DFT results

Q: What does HSE12+SOC give for trigonal BaSr2ZrAl2O9 [P-3m1]?
A: The density of states within about 0.4 eV of the Fermi level is 0.355 states/eV per atom.

Q: What does TPSS give for monoclinic ordered TaPTe0.5Se0.5 [C2]?
A: The density of states within about 0.4 eV of the Fermi level is 0.418 states/eV per atom.